hybrid DFT (HSE06) predicts that NaSnSbTe$_3$ in P3m1 has a frequency of the highest optical mode at Γ calculated with the HSE06 hybrid functional, neglecting LO–TO splitting of 165 cm-1, an absolute Raman efficiency of the dominant line above 50 cm⁻¹ at the HSE06 level of 117186 10⁻⁹ per cm and steradian, a HSE06 Raman efficiency summed over all non-longitudinal modes above 50 cm⁻¹ of 326438 10⁻⁹ per cm and steradian, a fraction of the total integrated Raman intensity in the strongest peak (HSE06) of 36 % and a frequency of the highest-intensity Raman-active mode at the HSE06 level of 61 cm-1.